Q: What does PBE+D3(BJ) give for ReSeTe [P3m1, No. 156] (fixed WSeTe cell)?
A: The mean nearest-neighbour distance is 2.597 Å and the average Re-site bond length (6 nearest neighbors) is 2.617 Å.

Q: What does MEAM (force field) give for Pd5Al3 [Pbam] (+3% biaxial strain in the (010) plane) (remark: doubtful: the cell's symmetry or starting geometry may have kept it from a lower structure)?
A: The average volume per atom is 13.8 Å^3/atom.